{"formula": "fluorinated (110) face of rutile-phase SnO₂ carrying 9.3 fluorine atoms per square nanometer", "case": "ligand transfer F* + HCl → Cl* + HF, which hands Cl to a top Sn atom (originally bonded to 5 O and 1 F), cell area 1.29 nm²", "xc": "r2SCAN+rVV10", "remark": "sensitive to the slab's thickness", "Cl-Sn separation at the saddle point (bond formed in the reaction) [angstrom]": 2.81, "H-F separation at the saddle point (bond formed in the reaction) [angstrom]": 1.16, "r(H-Cl) at the TS, bond broken [angstrom]": 1.51, "r(F-Sn) at the TS, bond broken [angstrom]": 2.13, "lower bound on the imaginary frequency of the transition state [1/cm]": 288}